First-principles data

Formula, Symmetry, System, Method, Surface energy σ [J/m2]
HfTaSnB₃, "Cmcm, no. 63", (010)-oriented surface, r²SCAN, 0.33